DFT results

With LAK on r²SCAN geometries, we obtain for an O atom (of a hydroxyl; neighbours Ga at 1.95 Å (which has 5 O), In at 2.28 Å (6 O); H at 0.964 Å; 0.96 Å from the defect) at interstitial H (charge -1; as a hydroxyl; nearest metals Ga at 2.4 Å, Zn at 2.8 Å, In at 2.9 Å, Ga at 3.0 Å and Ga at 3.2 Å) in InGaZnO₄ (amorphous, low density, 5.24 g/cm³) (remark: such values missed their lab check; a learned potential made the glass; it may ionize in a larger cell; metals trap two of the electrons, and in HSE06 such forms are almost never as stable as charge +1; includes a lasting rearrangement of the glass) a quadrupole coupling C_Q of ¹⁷O of -7.37 MHz and a field-gradient asymmetry η of 0.73.